First-principles data

We ran DFT-r2SCAN on the (101) surface of La4O4TeS2 [Amm2] and found that its surface energy is 0.64 J/m2.
We ran DFT-r2SCAN on a (11-23)-oriented surface of rhombohedral arsenic pentasulfide [R3c, no. 161] and found that its surface energy is 0.03 J/m2.
When a (100)-oriented surface of defect chalcopyrite mercury gallium telluride [I-4, no. 82] is calculated with r2SCAN+rVV10, the surface energy is 0.48 J/m2.
We ran DFT-r2SCAN on a (111)-oriented surface of cubic Sr7Na [Fm-3m, no. 225] and found that its surface energy is 0.30 J/m2.
We ran r2SCAN+rVV10 on the (100) surface of AgRhS2 [P21/m] and found that its surface energy is 0.79 J/m2.
When a (10-10)-oriented surface of hexagonal Ba3BO3P [P63/mmc, no. 194] is calculated with DFT-r2SCAN, the surface energy is 0.73 J/m2.
We ran DFT-r2SCAN on the (310) surface of SrGe6N8 [Imm2] and found that its surface energy is 1.74 J/m2.
When a (311)-oriented surface of orthorhombic Zr3GeSi [Cmmm, no. 65] is calculated with DFT-r2SCAN, the surface energy is 1.89 J/m2.
We ran DFT-r2SCAN on a (312)-oriented surface of orthorhombic Ti5GeSi2 [Cmcm, no. 63] and found that its surface energy is 2.09 J/m2.
When a (011)-oriented surface of monoclinic PdRhLa3 [P21/c, no. 14] is calculated with DFT-r2SCAN, the surface energy is 0.73 J/m2.
We ran DFT-r2SCAN on a (111)-oriented surface of cubic Co3ScC [Pm-3m, no. 221] and found that its surface energy is 2.30 J/m2.
When a (101)-oriented surface of orthorhombic ZnBa [Pnma, no. 62] is calculated with DFT-r2SCAN, the surface energy is 0.43 J/m2.
We ran DFT-r2SCAN on a (21-30)-oriented surface of hexagonal CuYCaAs2 [P63mc, no. 186] and found that its surface energy is 1.11 J/m2.
We ran r2SCAN+rVV10 on a (110)-oriented surface of cubic magnesium phosphide and found that its surface energy is 0.95 J/m2.
We ran DFT-r2SCAN on a (101)-oriented surface of tetragonal CoErC [P42/mmc, no. 131] and found that its surface energy is 1.92 J/m2.
When a (111)-oriented surface of tetragonal CoNb4Si [P4/mcc, no. 124] (no spin) is calculated with DFT-r2SCAN, the surface energy is 2.69 J/m2.